{"formula": "diamond-cubic Ge", "sg": "Fd-3m", "case": "Ir on Ge's site, at the measured lattice, charge +1, atom: Ir with 4 Ge at 2.38 Å, part of the defect", "xc": "r²SCAN ΔSCF", "remark": "such values missed their lab check, which had only other elements; the reference defect: the ground state's spin is unsure; one k-point can split like atoms by about 0.3 eV; the frozen core may make Ir's shifts too large", "Ir 4f BE shift due to initial-state effects, relative to the Ir-on-Ge defect at q = -1 [eV]": 0.79}